{"formula": "CdZn6Se3Te4", "sg": "R3m", "case": "(0001) in-plane biaxial strain of +1%", "xc": "Stillinger-Weber (force field)", "volume [Å³ per atom]": 27}
{"formula": "InGaAl4N6", "sg": "Cm", "case": "(100) in-plane biaxial strain of +0.8%", "xc": "DFT (PBEsol)", "volume [Å³ per atom]": 11}